amorphous silicon-carbon-nitrogen-hydrogen (30 at.% Si, 34 at.% C, 19 at.% N and 17 at.% H, density 2.119 g/cm³) by r²SCAN+rVV10 (remark: a learned potential made the glass) -> Cahill–Pohl κ_min at 300 K 1.4 W/(m K), Cahill-Pohl lower limit to the thermal conductivity at high T 1.9 W/(m K), longitudinal elastic wave speed 8.29 km/s, transverse sound velocity v_t 4.88 km/s